compound; space group; system; method; remark; result
double perovskite Sr2MgWO6; No. 87; Li-on-Sr substitution, in the growth that favours it most; r2SCAN with HSE06 band edges; -; "defect formation energy at the valence band maximum (q = +2) 0.82 eV; defect formation energy at the valence band maximum (q = 0) 2.35 eV; defect formation energy at the valence band maximum (q = -1) 3.22 eV"
4H-SiC; -; P-on-C substitution complexed with an O-on-C substitution; hybrid DFT (HSE06); -; "net spin moment at charge +3 0 μB; net spin moment at charge +1 0 μB"
tetragonal Sr5Ag2Zn; No. 140; (101) surface, outermost layer half a layer of Sr, subsurface Sr and Ag; DFT (r2SCAN); -; surface energy γ 0.50 J/m²
hexagonal YF3; No. 176; Zr-on-Y substitution; hybrid DFT (HSE06); -; "(-2/-3) CTL above the VBM 10.13 eV; (-2/-3) CTL below the CBM 0.30 eV"
NZP-type RbZr2(PO4)3; -; F-on-O substitution, site 36f at 0.05 0.21 0.2, in the growth that favours it most; r2SCAN with HSE06 band edges; -; "defect formation energy at the valence band maximum (q = +1) -2.64 eV; defect formation energy at the valence band maximum (q = 0) 2.18 eV; defect formation energy at the valence band maximum (q = -1) 5.90 eV"
α-BiFeO3; -; -; r2SCAN+U; -; ΔHf -1.53 eV atom⁻¹
NbxMn1−xRh (x = 0.5); No. 123; random solid solution; DFT (r2SCAN); -; volume per atom 15.0 Å³ per atom
monoclinic Li5ReO6; No. 12; N-on-O substitution, site 4i at 0.27 0 0.73; hybrid DFT (HSE06); -; "(+3/+2) CTL above the VBM 1.90 eV; (+3/+2) CTL below the CBM 1.70 eV"
double perovskite Sr2InOsO6; -; (001) surface, outermost layer 2 O, subsurface InOs, from the bulk band edges; DFT (r2SCAN); -; VBM depth below vacuum 4.72 eV
rock-salt MgS; Fm-3m; Li on Mg's site, in the growth that favours it most; r2SCAN with HSE06 band edges; further charges may be stable; defect formation energy with EF halfway between the VBM and CBM -0.40 eV
Ti3MoC4; R-3m; (0001) surface, ending in half a plane of Mo over C; DFT (r2SCAN); -; scalar surface stress ½ Tr f (positive if tensile) 0.4 N/m
half-Heusler TiIrSb; -; (111) surface, outermost layer Sb, subsurface Ir, from the bulk band edges; hybrid DFT (HSE06); -; VBM depth below vacuum 4.98 eV
zinc-blende ZnO; -; O self-interstitial, in the growth that favours it most; r2SCAN with HSE06 band edges; -; defect formation energy with EF halfway between the VBM and CBM 3.25 eV
trigonal ScAlTeO6; No. 163; Al vacancy; r2SCAN with HSE06 band edges; further charges may be stable; "E_ZPL (electron capture, initial charge -2) 3.26 eV; relaxation energy E_rel (electron capture, initial charge -2) 1.32 eV; mean phonon energy ħω for electron capture at q = -2 58 meV; S (Huang–Rhys, lower bound) for e⁻ capture at q = -2 23.0; classical ΔEb for nonradiative electron capture at charge -2 0.71 eV; PL peak position for radiative electron capture by the -2 charge state 1.94 eV"
CaAlO(BO3); Ccc2; Si on B's site, in the growth that favours it most; r2SCAN with HSE06 band edges; further charges may be stable; "defect formation energy at the valence band maximum (q = +1) -2.65 eV; defect formation energy at the valence band maximum (q = 0) 2.33 eV; defect formation energy at the valence band maximum (q = -1) 7.31 eV"
BaZr0.619Ti0.381O3; Pm-3m; random alloy; DFT (r2SCAN); -; "energy of mixing 3.6 meV per atom; interaction parameter of mixing Ω_mix 0.076 eV per shared site; ρ 6.12 g/cm3; excess volume relative to Vegard's law 0.6 %"